r2SCAN gives Al_Ir at the (111) intrinsic stacking fault in Ir (Fm-3m) (remark: not checked against measurements) a segregation energy (on the site nearest the fault plane, negative if bound) of -0.316 eV.
RPBE on r2SCAN geometries predicts that Cu substituting for Ru at the I2 intrinsic stacking fault on (0001) in Ru (P6₃/mmc) (remark: not checked against measurements; the reference site may not be converged) has a segregation energy (on the site nearest the fault plane, negative if bound) of -0.350 eV.
PBEsol on r2SCAN geometries gives In substituting for Re at the I2 intrinsic stacking fault on (0001) in Re (P6₃/mmc) (remark: not checked against measurements; the reference site may not be converged) a segregation energy (on the site nearest the fault plane, negative if bound) of -0.049 eV and a segregation energy (on the lowest site near the fault, negative if bound) of -0.074 eV.
r2SCAN predicts that Ag-site Be at the energy barrier top for 1/6[112̄] shear on (111) in Ag (Fm3̄m, cubic) (remark: not checked against measurements) has a segregation energy (on the site nearest the fault plane, negative if bound) of -0.021 eV and a change in the fault energy per 1% of sites (estimated for a dilute random solution) of -1.4 mJ/m².
RPBE on rescaled rev-vdW-DF2 geometries gives Sn in place of one Si atom 0.6 Å below the Co/Si-terminated CoSi(100) surface (Sn relaxes off the site) (remark: the same calculation in rev-vdW-DF2 missed its lab check on pure metals) a segregation energy (from the like site 4.4 Å deep, negative if this site is favored) of -1.55 eV.
RPBE on rescaled rev-vdW-DF2 geometries predicts that Al in place of one Ti atom 1.0 Å below the Si-terminated C49-TiSi2(021) surface (axes a < c < b, Al relaxes off the site) (remark: the same calculation in rev-vdW-DF2 missed its lab check on pure metals; the real surface would probably be partly covered by its own adatoms; reference state: metastable, as a structure with a displaced host atom lies lower) has a segregation energy (from the like site 4.5 Å deep, negative if this site is favored) of -1.24 eV.
HSE06 on r2SCAN geometries (VASP) predicts that Ge_Ga at the (111) intrinsic stacking fault in GaP (F-43m) (charge +1) (remark: not checked against measurements; uncertain by about 0.005 eV from the potential step across the fault) has a segregation energy (on the site nearest the fault plane, negative if bound, from the side of the polar fault on which the guest's energy is lower) of 0.002 eV and a segregation energy (on the lowest site near the fault, negative if bound, from the side of the polar fault on which the guest's energy is lower) of -0.005 eV.
HSE06 on r2SCAN geometries gives As_Ga at the ESF on the (0001) plane in GaN (P6₃mc) (charge 0) (remark: not checked against measurements; a lower structure may be missing) a segregation energy (on the site nearest the fault plane, negative if bound) of 0.145 eV and a segregation energy (on the lowest site near the fault, negative if bound) of -0.107 eV.
PBEsol on rescaled r2SCAN geometries (VASP) gives substitutional V on the Si site at the (5,3) triple Shockley stacking fault on the (0001) plane in SiC (P6₃mc) (4H polytype, Zhdanov numbers counted towards the Si face, charge +1) (remark: not checked against measurements; uncertain by about 0.01 eV from the potential step across the fault) a segregation energy (on the site nearest the fault plane, negative if bound, from the bulk's cubic site, from the side of the polar fault on which the guest's energy is lower) of 0.114 eV and a segregation energy (on the lowest site near the fault, negative if bound, from the bulk's cubic site, from the side of the polar fault on which the guest's energy is lower) of 0.056 eV.
PBEsol on r2SCAN geometries gives Mn_Rh at the unstable stacking fault along the 1/6[11-2] slip path on (111) in Rh (Fm-3m) (remark: not checked against measurements; this method finds another magnetic state) a segregation energy (on the site nearest the fault plane, negative if bound) of -0.021 eV.
PBEsol on r2SCAN geometries gives As_Cu at the ESF on the (111) plane in Cu (Fm-3m) (remark: not checked against measurements) a segregation energy (on the site nearest the fault plane, negative if bound) of -0.138 eV.
r2SCAN predicts that Cu replacing Zn at the coherent twin interface with (111) twin plane in ZnSe (F-43m) (a rotation twin, charge -1) (remark: not checked against measurements) has a segregation energy (on the site nearest the fault plane, negative if bound, from the side of the polar fault on which the guest's energy is lower) of 0.010 eV and a segregation energy (on the lowest site near the fault, negative if bound, from the side of the polar fault on which the guest's energy is lower) of 0.000 eV.
r2SCAN+rVV10 on rescaled rev-vdW-DF2 geometries gives N in place of one Al atom in the top plane of the Al-terminated θ-CuAl2(001) surface (N relaxes off the site) (remark: the same calculation in rev-vdW-DF2 missed its lab check on pure metals; reference state: metastable, as a structure with a displaced host atom lies lower) a segregation energy (from the like site 4.7 Å deep, negative if this site is favored) of -0.39 eV.
RPBE on rescaled rev-vdW-DF2 geometries gives substitutional I at a site 2.2 Å below the Ti(0001) surface (remark: the same calculation in rev-vdW-DF2 missed its lab check on pure metals; magnetic, but relaxed without spin; reference state: magnetic, but relaxed without spin) a segregation energy (from the like site 4.5 Å deep, negative if this site is favored) of 0.58 eV.
r2SCAN gives Fe replacing Mo at the coherent twin interface with (112) twin plane in Mo (Im-3m) (remark: not checked against measurements) a segregation energy (on the site nearest the fault plane, negative if bound) of 0.005 eV and a segregation energy (on the lowest site near the fault, negative if bound) of -0.177 eV.
r2SCAN gives Hg_Zn at the PSF on the (11-20) plane in ZnO (P6₃mc) (with a shift of 1/2[1-101], charge 0) (remark: not checked against measurements) a segregation energy (on the site nearest the fault plane, negative if bound) of -0.379 eV.
r2SCAN predicts that Cu replacing Ta at a stacking fault with (0001) fault plane in TaSi₂ (P6₂22) (with a shift of 1/6[2-1-10]) (remark: not checked against measurements; a lower structure may be missing) has a segregation energy (on the site nearest the fault plane, negative if bound) of 0.341 eV, a segregation energy (on the lowest site near the fault, negative if bound) of -0.072 eV and a change in the fault energy per 1% of sites (estimated for a dilute random solution) of 2.6 mJ/m².
HSE06 on r2SCAN geometries gives Tl on B's site at the intrinsic stacking fault on (111) in BN (F-43m) (charge 0) (remark: not checked against measurements) a segregation energy (on the site nearest the fault plane, negative if bound) of -0.535 eV.
RPBE on r2SCAN geometries predicts that Mn replacing Ta at the coherent twin interface with (112) twin plane in Ta (Im-3m) (after sliding sideways from the ideal structure) (remark: not checked against measurements; the reference site may not be converged; this method finds another magnetic state) has a segregation energy (on the site nearest the fault plane, negative if bound) of 0.023 eV.
BEEF-vdW on rescaled rev-vdW-DF2 geometries gives Ge substituted for one Ta atom 0.6 Å beneath the N-terminated (10-11) surface of ε-TaN (Ge relaxes off the site) (remark: the same calculation in rev-vdW-DF2 missed its lab check on pure metals; reference state: metastable, as a structure with a displaced host atom lies lower) a segregation energy (from the like site 3.7 Å deep, negative if this site is favored) of -4.03 eV.
HSE06 on r2SCAN geometries gives In_Al at the (110) APB in AlAs (F-43m) (after sliding sideways from the ideal structure, charge 0) (remark: not checked against measurements; the reference site may not be converged) a segregation energy (on the site nearest the fault plane, negative if bound) of -0.252 eV.
PBEsol on rescaled r2SCAN geometries (VASP) predicts that Bi on Ge's site at the coherent twin boundary on (111) in Ge (Fd-3m) (charge 0, with its carrier, as in a heavily doped crystal) (remark: not checked against measurements) has a segregation energy (on the site nearest the fault plane, negative if bound) of -0.072 eV.
BEEF-vdW on rescaled rev-vdW-DF2 geometries gives F occupying a single Si vacancy 0.6 Å below the δ-Ni₂Si(100) surface with Ni termination (axes b < a < c, F relaxes off the site) (remark: the same calculation in rev-vdW-DF2 missed its lab check on pure metals) a segregation energy (from the like site 3.5 Å deep, negative if this site is favored) of -2.17 eV.
PBEsol on r2SCAN geometries gives iron interstitial at a coherent twin boundary (CTB) lying on (111) in Si (Fd-3m) (charge 0) (remark: not checked against measurements) a segregation energy (on the lowest site in the fault, negative if bound) of -0.257 eV.
rev-vdW-DF2 predicts that S in place of one Si atom 1.5 Å below the Si-terminated IrSi(011) surface (axes b < a < c, S relaxes off the site) (remark: this method missed its lab check on pure metals; reference state: a whole plane shifted sideways, so it may depend on the slab's size) has a segregation energy (from the like site 4.5 Å deep, negative if this site is favored) of -0.20 eV.
RPBE on rescaled rev-vdW-DF2 geometries predicts that substitutional S at a top-layer Al site of the Al-terminated Al₃Ti(110) surface (remark: the same calculation in rev-vdW-DF2 missed its lab check on pure metals; reference state: not fully relaxed) has a segregation energy (from the like site 5.4 Å deep, negative if this site is favored) of -1.36 eV.
HSE06 on r2SCAN geometries predicts that Sb_Te at the (111) intrinsic stacking fault in CdTe (F-43m) (charge -1) (remark: not checked against measurements) has a segregation energy (on the site nearest the fault plane, negative if bound, from the side of the polar fault on which the guest's energy is lower) of 0.020 eV and a segregation energy (on the lowest site near the fault, negative if bound, from the side of the polar fault on which the guest's energy is lower) of 0.005 eV.
PBEsol on rescaled r2SCAN geometries (VASP) gives Sb replacing Ga at the coherent twin interface with (111) twin plane in GaAs (F-43m) (a rotation twin, charge 0) (remark: not checked against measurements) a segregation energy (on the site nearest the fault plane, negative if bound) of -0.077 eV and a segregation energy (on the lowest site near the fault, negative if bound) of -0.182 eV.
RPBE on r2SCAN geometries predicts that Mg on Zr's site at the coherent twin boundary through the cations on (111) in ZrN (Fm-3m) (remark: not checked against measurements; the reference site may not be converged) has a segregation energy (on the site nearest the fault plane, negative if bound) of 0.829 eV and a segregation energy (on the lowest site near the fault, negative if bound) of -0.046 eV.
PBEsol on r2SCAN geometries predicts that W_Al at the (112) APB in AlNi (Pm-3m) (with a shift of 1/2[11-1]) (remark: not checked against measurements) has a segregation energy (on the site nearest the fault plane, negative if bound) of -0.527 eV.
r2SCAN gives an Al vacancy at the (111) unstable stacking fault along the 1/6[11-2] slip path in Al (Fm-3m) (remark: not checked against measurements) a segregation energy (on the site nearest the fault plane, negative if bound) of -0.084 eV.
PBEsol on r2SCAN geometries gives Pd_W at the unstable stacking fault along the 1/2[11-1] slip path on (112) in W (Im-3m) (remark: not checked against measurements) a segregation energy (on the site nearest the fault plane, negative if bound) of -1.255 eV.